At the r2SCAN+rVV10 level, Cu (001)/Zr-terminated 211 MAX-type Zr₂SnC (0001) shows a work of separation W_sep of 3.68 J m-2, a W_adh (upper limit 2 × metal surface energy) of 3.68 J m-2, an angle of contact of 35 ° and a separation between the metal and substrate slabs of 2.32 Å. According to r2SCAN+rVV10, the TaSe₂–monolayer ZrSe₃ interface has an unrelaxed work of separation W_sep of 0.284 J m-2, a sheet-to-surface distance of 3.459 Å, a contact work function of 5.570 eV and a vacuum level change (sheet-covered minus bare surface) of -0.132 eV. According to r2SCAN+rVV10 with HSE06 band edges, CuPd (110)/rock salt-type NaF (110) has an n-type Schottky barrier of 3.96 eV. At the r2SCAN+rVV10 level, Fm-3m NdSe(100) on P63/mmc V2AlC(0001) shows a work of separation W_sep of 2.24 J m-2, a shortest film–substrate distance of 2.60 Å and a contact potential of -2.38 eV. At the r2SCAN+rVV10 with HSE06 band edges level, the hexagonal BeO (112̄0)/orthorhombic Si₂N₂O (010) interface shows a valence band lineup (BeO measured from Si₂N₂O) of -1.87 eV and a conduction band lineup (BeO measured from Si₂N₂O) of 1.07 eV. At the r2SCAN+rVV10 level, orthorhombic V₆Si₅ (110) deposited on palmierite-type Sr₃V₂O₈ (011̄2) shows a shortest film–substrate distance of 1.84 Å and an interface dipole potential of 2.15 eV. According to r²SCAN, the interface between NiAs₂ and GaAs (100) has an interfacial energy of 1.09 J m-2. At the r²SCAN level, crystalline Ir₃V/a-HfSiO₄, interfacial oxygen 7 nm⁻² (remark: a learned potential made the glass; this method failed its lab check) shows an effective workfunction Φ_eff of 6.095 eV. At the r²SCAN level, Nb3Au on 3C-SiC(001) shows an interfacial energy of 1.74 J m-2. According to r2SCAN+rVV10 with HSE06 band edges, monolayer PdSe2 on TiN(110) (remark: the sheet didn't stay whole; this method failed a lab check: a barrier's change between two contacts, against spectra) has an n-type Schottky barrier of 0.719 eV and a p-type Schottky barrier of 1.526 eV. According to r²SCAN, a-HfSrO₃ on InGaP₂ (remark: a learned potential made the glass; this method failed its lab check) has an insulator mass density ρ of 6.504 g/cc and an insulator ε∞ of 3.462. At the r²SCAN level, the interface between Pd₂Si and BeTe (110) shows an interfacial energy of 1.21 J m-2. According to HSE, substitutional As on the Si site at the C49-TiSi₂(131)/Si(111) interface (impurity sheet density 1.3×10¹⁴ cm⁻²) (remark: an idealized interface; the same calculation in r2SCAN failed its lab check) has an electron Schottky barrier height of 0.66 eV and a Schottky barrier height to p-type material, φBp of 0.49 eV. At the r²SCAN level, a-Hf₀.₇Al₀.₃O₁.₃₅N₀.₃₄ on GaN (remark: a learned potential made the glass) shows an insulator mass density ρ of 7.747 g/cc and an insulator ε∞ of 4.285. At the r2SCAN with HSE06 band edges level, the interface between YNi and Si (110) (remark: this method failed its lab check) shows an n-type Schottky barrier of 0.53 eV and a p-type Schottky barrier of 0.59 eV. According to r2SCAN+rVV10, rhombohedral MgTiO₃ (0001) deposited on MoSi2-type OsAl₂ (101) has a work of separation W_sep of 1.87 J m-2, a shortest film–substrate distance of 1.84 Å and an interface dipole potential of -1.73 eV. At the r2SCAN+rVV10 with HSE06 band edges level, Ir(001) on LaAlO3(10−10) (rhombohedral perovskite structure) shows an n-type Schottky barrier of 2.64 eV. At the r2SCAN with HSE06 band edges level, Pt on GaP(110) (remark: this method failed a lab check: a barrier's change between two contacts on one III–V crystal; this method failed a lab check: a barrier's change between two nitrides or other such compounds on Si or Ge) shows an n-type Schottky barrier of 1.42 eV and a p-type Schottky barrier of 0.81 eV. Measurements on Pt on GaP find a Schottky barrier for electrons of 1.52 eV (capacitance) and a Schottky barrier for holes of 0.84 eV ((110) face, laterally homogeneous, image-force corrected, I/V). At the r2SCAN with HSE06 band edges level, the interface between NiAl and BP (001) (remark: this method failed a lab check: a barrier's change between two contacts on one III–V crystal; this method failed a lab check: a barrier's change between two nitrides or other such compounds on Si or Ge) shows an n-type Schottky barrier of 1.31 eV and a p-type Schottky barrier of 0.64 eV. According to r2SCAN+rVV10, hexagonal Ti₂AlC (0001) deposited on anti-ThCr2Si2-type Gd₂BiO₂ (103) has a work of separation W_sep of 2.61 J m-2, a shortest film–substrate distance of 2.08 Å and a contact potential of 1.00 eV. At the r2SCAN+rVV10 level, δ-Ni₂Si (100) deposited on orthorhombic GeAsSe (001) (remark: this method failed a lab check: work of separation) shows a work of separation W_sep of 1.66 J m-2. According to a dielectric-dependent hybrid + spin-orbit coupling, BaZrO3/SrZrO3 on SrZrO3(001) (remark: this method failed a lab check: barrier for electrons) has a conduction band lineup (SrZrO₃ measured from BaZrO₃) of 0.523 eV. At the r2SCAN+rVV10 with HSE06 band edges level, the orthorhombic AlInN₂ (100) [wurtzite (11-20)]/cubic AlAs (110) interface shows a valence band lineup (AlInN₂ measured from AlAs) of -0.62 eV and a conduction band lineup (AlInN₂ measured from AlAs) of -0.08 eV. At the r2SCAN+rVV10 with HSE06 band edges level, the marcasite-type OsSb₂ (110)/hexagonal MoTe₂ (0001) interface shows a valence band lineup (OsSb₂ measured from MoTe₂) of -0.16 eV and a conduction band lineup (OsSb₂ measured from MoTe₂) of -0.48 eV. According to r2SCAN+rVV10, orthorhombic Cu₃Ge (001) deposited on hexagonal LaZn₅ (101̄0) has a work of separation W_sep of 2.90 J m-2, a shortest film–substrate distance of 2.41 Å and a contact potential of 0.63 eV. According to r2SCAN with hybrid band edges, a-ZrO₂ on GaN (0001) (remark: a learned potential made the glass; this method failed its lab check) has a valence-band offset ΔEv (barrier for holes) of 1.11 eV and an Ec(ZrO₂) − Ev(GaN) of 4.42 eV. When the interface of GaN with ZrO2 is measured, the valence band offset is 1 eV (GaN's edge is the higher, film, ZrO2 by atomic layer deposition, XPS). According to r2SCAN with HSE06 band edges, PdGa5 on β-Ga2O3(100) (remark: this method failed its lab check) has an n-type Schottky barrier of 0.26 eV and a p-type Schottky barrier of 3.93 eV. According to r2SCAN+rVV10 with HSE06 band edges, the tetragonal ZnSnP₂ (100)/cubic ZnSe (100) interface, lattice match 2 (remark: not checked against measurements) has a valence band lineup (ZnSnP₂ measured from ZnSe) of 0.23 eV and a conduction band lineup (ZnSnP₂ measured from ZnSe) of -0.40 eV. According to r2SCAN with hybrid band edges, amorphous Ta0.6Mg0.4O1.9 on GaN (remark: a learned potential made the glass; this method failed a lab check: barrier for electrons) has a conduction-band offset ΔEc (Ta₀.₆Mg₀.₄O₁.₉ relative to GaN) of 1.849 eV. At the r2SCAN+rVV10 level, cubic Ir (111) deposited on trigonal AlPO₄ (101̄0) shows a shortest film–substrate distance of 2.08 Å and an interface dipole potential of -1.50 eV. According to r²SCAN, crystalline W₃Os/a-HfO₂, interfacial oxygen 4.5 nm⁻² (remark: a learned potential made the glass; this method failed its lab check) has an effective workfunction Φ_eff of 4.570 eV. According to r2SCAN with HSE06 band edges, the interface between Ni₂In and 4H-SiC (0001̄) (remark: this method failed its lab check) has an n-type Schottky barrier of 1.55 eV and a p-type Schottky barrier of 1.59 eV.